| compound | space group | system | functional | remark | result |
|---|---|---|---|---|---|
| HfPd6Zn5 | Cmmm | Zn_Pd (q = 0) center (next to 2 Hf, 4 Pd and 6 Zn), 36-atom simulation cell | HSE06 hybrid DFT | - | D(E) averaged from about 0.4 eV below to about 0.4 eV above E_F 0.281 states/eV per atom |
| Pt3Pd4Au | C2/m | Au_Pt (q = 0) center (next to 8 Pd and 4 Pt), 32-atom simulation cell | DFT (PBEsol) | - | D(E) averaged from about 0.4 eV below to about 0.4 eV above E_F 1.458 states/eV per atom |
| TaIrSi | P21/m | Bi substituting for Si (next to 5 Ir and 4 Ta), 1 in 12 | DFT-LDA | - | D(E) averaged from about 0.4 eV below to about 0.4 eV above E_F 0.414 states/eV per atom |
| ScHfPd6 | P4/mmm | Au_Pd center (next to 4 Hf and 8 Pd), 1 in every 24 substituted | DFT-LDA | doubtful: the average over energy may be far from the value at the Fermi level itself, and can even change the other way | D(E) averaged from about 0.4 eV below to about 0.4 eV above E_F 0.210 states/eV per atom |
| CoNiCu2 | P3m1 | Al_Ni center (next to 6 Cu and 6 Ni), 25% Al-doped | HSE06 hybrid DFT | - | D(E) averaged from about 0.4 eV below to about 0.4 eV above E_F 0.285 states/eV per atom; spin polarization near E_F -18.45 %; total spin magnetic moment of the cell 11.05 μB; maximum local spin moment 2.193 μB |
| A15 Mo3Ge | - | - | r²SCAN+rVV10 | - | D(E) averaged from about 0.4 eV below to about 0.4 eV above E_F 0.482 states/eV per atom |
| Pt9Sn2Bi | P4/mmm | C_i (q = 0) center, 24-atom simulation cell | HSE06 hybrid DFT | - | D(E) averaged from about 0.4 eV below to about 0.4 eV above E_F 0.372 states/eV per atom |
| HfCoGe | Pnma | - | vdW-DF-C09 | - | D(E) averaged from about 0.4 eV below to about 0.4 eV above E_F 0.696 states/eV per atom |
| Ba2Au2SnAs | P-6m2 | Ga_As center, 1 in every 4 substituted | r²SCAN+SOC | - | D(E) averaged from about 0.4 eV below to about 0.4 eV above E_F 0.548 states/eV per atom |
| HfTi5C3N3 | P4mm | - | HISS | - | D(E) averaged from about 0.4 eV below to about 0.4 eV above E_F 0.238 states/eV per atom |
| Y6SbP2Se3 | P-1 | As_P center, 1 in every 6 substituted | HISS | - | D(E) averaged from about 0.4 eV below to about 0.4 eV above E_F 0.265 states/eV per atom |
| NpPd3 | Pm-3m | Zn_Pd center, 1 in every 24 substituted | SOGGA | - | D(E) averaged from about 0.4 eV below to about 0.4 eV above E_F 1.778 states/eV per atom; total spin magnetic moment of the cell 0.000 μB; maximum local spin moment 3.456 μB |
| infinite-layer SrCuO2 | - | Rh_Sr center, 1 in every 8 substituted | DFT (PBEsol) | - | D(E) averaged from about 0.4 eV below to about 0.4 eV above E_F 0.311 states/eV per atom |
| Ba3Au4 | R-3 | - | vdW-DF3-opt1 | - | D(E) averaged from about 0.4 eV below to about 0.4 eV above E_F 0.557 states/eV per atom |
| Mo4Pd5Pt3 | C2 | - | vdW-DF-C09 | - | D(E) averaged from about 0.4 eV below to about 0.4 eV above E_F 0.654 states/eV per atom |
| Nb2Mn3Ge | P63/mmc | Ta substituting for Nb, 1 in 12 | HSE06 hybrid DFT | - | D(E) averaged from about 0.4 eV below to about 0.4 eV above E_F 0.549 states/eV per atom; spin polarization near E_F -8.52 %; total spin magnetic moment of the cell 37.06 μB; maximum local spin moment 3.028 μB |
| Cu3AsSe4 | P-43m | Sb_Se center, 1 in every 16 substituted | optPBE-vdW | - | D(E) averaged from about 0.4 eV below to about 0.4 eV above E_F 0.480 states/eV per atom |
| CaGe2P2 | R-3m | Ge_i (q = 0) center, 35-atom simulation cell | r²SCAN+SOC | - | D(E) averaged from about 0.4 eV below to about 0.4 eV above E_F 0.184 states/eV per atom |
| Ba2Rh | P-3m1 | H_i (q = 0) center, 27-atom simulation cell | DFT (PBEsol) | - | D(E) averaged from about 0.4 eV below to about 0.4 eV above E_F 0.633 states/eV per atom |
| YPt5As | P4/mmm | neutral Y vacancy, 28-atom cell | SCAN+rVV10 | - | D(E) averaged from about 0.4 eV below to about 0.4 eV above E_F 0.383 states/eV per atom |
| EuCuAuGe2 | F222 | - | rMS-RPBEl | - | D(E) averaged from about 0.4 eV below to about 0.4 eV above E_F 1.515 states/eV per atom; spin polarization near E_F 80.45 %; maximum local spin moment 6.500 μB |
| Hf2CrN3 | Immm | H_i (q = 0) center, 30-atom simulation cell | SOGGA11 | doubtful | D(E) averaged from about 0.4 eV below to about 0.4 eV above E_F 0.396 states/eV per atom; spin polarization near E_F -3.61 %; total spin magnetic moment of the cell 7.692 μB; maximum local spin moment 2.267 μB |
| Co3Pt2NiSi3 | P3m1 | In_Si center (next to 7 Co and 1 Pt), 1 in every 12 substituted | r2SCAN meta-GGA | - | D(E) averaged from about 0.4 eV below to about 0.4 eV above E_F 0.659 states/eV per atom |
| TaTiNb16 | C2/m | - | r2SCAN meta-GGA | - | D(E) averaged from about 0.4 eV below to about 0.4 eV above E_F 1.359 states/eV per atom |
| Ta3Nb2CrC6 | P3m1 | Mn_Cr center, 1 in every 4 substituted | HSEsol | - | D(E) averaged from about 0.4 eV below to about 0.4 eV above E_F 0.251 states/eV per atom; spin polarization near E_F -5.69 %; total spin magnetic moment of the cell 10.23 μB; maximum local spin moment 3.218 μB |
| CaYSe2 | R-3m | P_Se center, 1 in every 14 substituted | DFT (PBEsol) | - | D(E) averaged from about 0.4 eV below to about 0.4 eV above E_F 0.337 states/eV per atom |
| LaSnBi2 | P4/mmm | - | AM05 | - | D(E) averaged from about 0.4 eV below to about 0.4 eV above E_F 0.644 states/eV per atom |
| Ba2Pt3PdGa4 | C222 | Pd_Ga (q = 0) center (site 1 of 3), 30-atom simulation cell | DFT (PBEsol) | - | D(E) averaged from about 0.4 eV below to about 0.4 eV above E_F 0.508 states/eV per atom |
| Ca9Mg9Pd16Au2Si18 | C2/m | well-separated dopants | r2SCAN meta-GGA | - | D(E) averaged from about 0.4 eV below to about 0.4 eV above E_F 0.389 states/eV per atom |
| MgFeIr2 | Fm-3m | neutral Ir-on-Mg antisite, 32-atom cell | HSE06 hybrid DFT | - | D(E) averaged from about 0.4 eV below to about 0.4 eV above E_F 0.258 states/eV per atom; spin polarization near E_F 37.50 %; total spin magnetic moment of the cell 35.07 μB; maximum local spin moment 3.720 μB |
| Ta4Pt | I4/m | Ni substituting for Pt, 1 in 5 | r2SCAN meta-GGA | - | D(E) averaged from about 0.4 eV below to about 0.4 eV above E_F 0.761 states/eV per atom |
| NbWSi3C5 | P3m1 | neutral C-on-Si antisite (site 2 of 3), 40-atom cell | HSE06 hybrid DFT | - | D(E) averaged from about 0.4 eV below to about 0.4 eV above E_F 0.229 states/eV per atom |